Computed values

A substitutional carbon impurity at the oxygen site (site 3 of 3) in hexagonal SrTa$_4$O$_{11}$ (P6$_3$22, No. 182) (on 1 of 22 sublattice sites) was studied in r2SCAN+D3(BJ)-ATM, where its substitution energy equals 8.6 eV.